Task: estimate the r2SCAN meta-GGA result for cubic InMgZn (space group F-43m, no. 216).
Answer: mean atomic volume 21.6 A^3/atom

Q: What does GGA-PBEsol give for tetragonal ordered CdSe0.5S0.5 (space group P-4m2, no. 115) ((1,1) superlattice)?
A: The mean atomic volume is 26.4 A^3/atom.

Task: estimate the GGA-PBEsol result for rhombohedral In7N3Sb4 (space group R3, no. 146) (at 2 gigapascals).
Answer: mean atomic volume 23.6 A^3/atom

Task: estimate the r2SCAN meta-GGA result for tetragonal CaGaZn3 (space group I4mm, no. 107).
Answer: mean atomic volume 18.7 A^3/atom